We ran r2SCAN+rVV10 on a single W-for-N substitution at an inner site of unsupported monolayer WSi2N4 (remark: such values missed their lab check) and found that its trap level E_t − E_v (+/0) is 0.19 eV, its trap depth E_c − E_t (+/0) is 2.05 eV, its (+1/0) charge transition level relative to the vacuum level is -5.02 eV, its trap level E_t − E_v (0/-) is 1.62 eV, its trap depth E_c − E_t (0/-) is 0.62 eV and its (0/-1) charge transition level relative to the vacuum level is -3.60 eV.

We ran r2SCAN+rVV10+SOC on a vacancy of In beside a vacancy of Se in free-standing monolayer InSe (remark: such values missed their lab check) and found that its trap level E_t − E_v (0/-) is 1.01 eV, its trap depth E_c − E_t (0/-) is 1.04 eV and its (0/-1) charge transition level relative to the vacuum level is -5.23 eV.

When Pd_Ga in hexagonal GaN (net spin 2 μB at charge -1 and 1 μB at charge -2) is calculated with DD-r2SCAN, the trap level E_t − E_v (-/2-) is 3.26 eV and the trap depth E_c − E_t (-/2-) is 0.43 eV.

We ran DD-r2SCAN on V_O–F_O in m-HfO2 (on the O site with 4 Hf neighbours at a mean 2.20 Å and the O site with 3 Hf neighbours at a mean 2.08 Å, net spin 1 μB at charge +2 and 0 μB at charge +1, in a metastable form at charge +2) (remark: the pair isn't bound at some charges) and found that its trap level E_t − E_v (2+/+) is 3.92 eV and its trap depth E_c − E_t (2+/+) is 2.66 eV.

We ran HSE06 on Cl adsorbed on free-standing monolayer 1T-HfSe2 (remark: such values missed their lab check) and found that its trap level E_t − E_v (+/-) is 0.34 eV, its trap depth E_c − E_t (+/-) is 1.02 eV and its (+1/-1) charge transition level relative to the vacuum level is -5.80 eV.

We ran HSE06 on Ti_Li in ferroelectric LiNbO3 (space group R3c, #161) (remark: less sure for a partly filled d or f shell; a charge may not be stable; the host's gap is unsure; this method missed its lab check) and found that its trap level E_t − E_v (2+/+) is 4.57 eV and its trap depth E_c − E_t (2+/+) is 0.66 eV.

We ran DD-RSH-CAM on Ti_C in 3C-SiC (remark: less sure for a partly filled d or f shell; a charge may not be stable; this method missed its lab check) and found that its trap level E_t − E_v (3+/2+) is 0.26 eV and its trap depth E_c − E_t (3+/2+) is 2.18 eV.

When P_Al in ordered Sc0.125Al0.875N (space group Cm, #8) (an ordered alloy, on the 2a site with 4 N neighbours at a mean 1.91 Å) is calculated with r2SCAN with HSE06 band edges (remark: a charge may not be stable; an unsure finite-size correction; the host's gap may be too narrow), the trap level E_t − E_v (2-/4-) is 5.23 eV and the trap depth E_c − E_t (2-/4-) is 0.11 eV.

When interstitial W in YAG (Y3Al5O12) (space group Ia-3d) is calculated with r2SCAN with HSE06 band edges (remark: a lower state may be missing; spin-orbit coupling matters here, and is left out; less sure for a partly filled d or f shell; an unsure finite-size correction; the host's gap may be too narrow), the trap level E_t − E_v (3+/2+) is 4.27 eV and the trap depth E_c − E_t (3+/2+) is 1.98 eV.

We ran PBEsol on r2SCAN geometries on an interstitial In atom in organosilicate glass (SiCOH) with a single methyl group per Si (mean over cells' lowest sites) (remark: not checked against measurements; the glass is a bond-switching model; inside a band) and found that its trap level E_t − E_v (2+/+) is -0.80 eV.

We ran DD-r2SCAN on O_i in α-Al2O3 (net spin 2 μB at charge +2 and 1 μB at charge +1) (remark: the same atoms are lower as another defect; the spin is unsure) and found that its trap level E_t − E_v (2+/+) is 1.07 eV and its trap depth E_c − E_t (2+/+) is 9.08 eV.

We ran r2SCAN with HSE06 band edges + a hydrogenic model with r2SCAN's band mass on Be_B in cubic BAs (space group F-43m, #216) (remark: this method missed its lab check) and found that its trap level E_t − E_v (0/-) is 0.07 eV and its trap depth E_c − E_t (0/-) is 1.76 eV.